Computed values

PBEsol predicts that a neutral zinc vacancy (next to 1 S, 1 Se and 2 Te) in SSeTe6Zn8 (space group Pmm2, #25) (32-atom simulation cell, with respect to the elemental phases) (remark: doubtful) has a formation energy of 2.0 eV.